Within r²SCAN+rVV10, an O atom (in C8H19MoN2O; bonded to H and Mo; accepting an H bond from O) of the adsorbed product of the step O-Mo(NtBu)2(NMe2)* + H2O → O-Mo(NtBu)2(OH)* + HNMe2 (earlier: Mo(NtBu)2(NMe2)2 binds at O-H and loses NMe2 as HNMe2) on low-cristobalite SiO2 (101) facet terminated by single silanols at 4.9/nm² (coverage 0.61 per nm²) (remark: the product may have lower forms) is found to have a bond length d(O-H) of 0.96 angstrom, a bond length d(O-Mo) of 1.95 angstrom, a H···acceptor distance of the hydrogen bond accepted from O of 1.76 angstrom and a height above the topmost non-hydrogen atom of the adsorbate-free surface of 1.4 angstrom.